Computed values

| Formula | Case | Functional | Remark | log Keq at 25 °C |
|---|---|---|---|---|
| the aqueous equilibrium [Sb(H2PO4)(OH)2(H2O)2] + H3PO4 ⇌ [Sb(H2PO4)2(OH)(H2O)] + 2 H2O | ligand, in any protonation state: phosphate | PBE0-D3(BJ)/SMD//B3LYP-D4 with 12 explicit outer waters | not checked against measurements, and ωB97M-V/SMD's mean absolute error on binding constants is 2.5 log units | 2.1 |
| aqueous ligand substitution [Hf(OH)₄(H₂O)₂] + C₇H₆O₃ → [Hf(C₇H₄O₃)(OH)₂(H₂O)₃] + H₂O | ligand, in any protonation state: salicylate | ωB97M-V/C-PCM//B3LYP-D4 with no outer waters | not checked against measurements, and ωB97M-V/SMD's mean absolute error on binding constants is 9.3 log units | 3.9 |
| binding of neutral C₆H₈O₇ to [RuO(OH)₄] in water yielding [RuO₂(C₆H₆O₇)(H₂O)] and 2 H₂O | ligand, in any protonation state: citrate | ωB97M-V/C-PCM//B3LYP-D4 with no outer waters | not checked against measurements, and ωB97M-V/SMD's mean absolute error on binding constants is 9.3 log units | -1.1 |
| the aqueous equilibrium [Ge(OH)5]⁻ + C2H5NO2 ⇌ [Ge(C2H3NO2)(OH)3]⁻ + 2 H2O | ligand, in any protonation state: acetohydroxamate | PBE0-D3(BJ)/SMD//B3LYP-D4 with 12 explicit outer waters | not checked against measurements, and ωB97M-V/SMD's mean absolute error on binding constants is 2.5 log units | 5.8 |